DFT results

At the Boltzmann equation in r²SCAN+U+rVV10, with V's mass set to 20 level, trigonal MnV3Cl8 [P-3m1, no. 164] (temperature: 300, mass of: V, mass: 20.0) shows a mean relative phonon linewidth at 300 K (BTE, r2SCAN+U, one element's mass changed) of 1.50 %, a relative coherence contribution to the lattice thermal conductivity at 300 K (BTE, r2SCAN+U, mass of one element modified) of 1.00 %, a four-phonon scattering fraction for heat-carrying phonons at 300 K (BTE, r2SCAN+U, one element's mass changed) of 9.0 % and a phonon mean free path at 50% cumulative lattice thermal conductivity at 300 K (BTE, r2SCAN+U, one element's mass changed) of 30.0 nm.
At the Boltzmann equation in r²SCAN+U, with Zr's mass set to 178.5 level, monoclinic ZrV3O8 [Pc, no. 7] (temperature: 300, mass of: Zr, mass: 178.5) shows a mean relative phonon linewidth at 300 K (BTE, r2SCAN+U, one element's mass changed) of 1.85 %, a relative coherence contribution to the lattice thermal conductivity at 300 K (BTE, r2SCAN+U, mass of one element modified) of 14.23 %, a four-phonon scattering fraction for heat-carrying phonons at 300 K (BTE, r2SCAN+U, one element's mass changed) of 4.2 % and a phonon mean free path at 50% cumulative lattice thermal conductivity at 300 K (BTE, r2SCAN+U, one element's mass changed) of 37.6 nm.
According to Boltzmann equation in r²SCAN+U, with Rb's mass set to 39.1, cubic Rb2MgMnF6 [Fm-3m, no. 225] (temperature: 300, mass of: Rb, mass: 39.1) has a mean relative phonon linewidth at 300 K (BTE, r2SCAN+U, one element's mass changed) of 2.32 %, a relative coherence contribution to the lattice thermal conductivity at 300 K (BTE, r2SCAN+U, mass of one element modified) of 9.00 %, a four-phonon scattering fraction for heat-carrying phonons at 300 K (BTE, r2SCAN+U, one element's mass changed) of 19.3 % and a phonon mean free path at 50% cumulative lattice thermal conductivity at 300 K (BTE, r2SCAN+U, one element's mass changed) of 11.0 nm.
According to Boltzmann equation in r²SCAN+U, with Bi's mass set to 55, Bi3Ni2MnO3(PO4)3 [P-1] (temperature: 300, mass of: Bi, mass: 55.0) has a mean relative phonon linewidth at 300 K (BTE, r2SCAN+U, one element's mass changed) of 2.20 %, a four-phonon scattering fraction for heat-carrying phonons at 300 K (BTE, r2SCAN+U, one element's mass changed) of 7.0 % and a phonon mean free path at 50% cumulative lattice thermal conductivity at 300 K (BTE, r2SCAN+U, one element's mass changed) of 28.1 nm.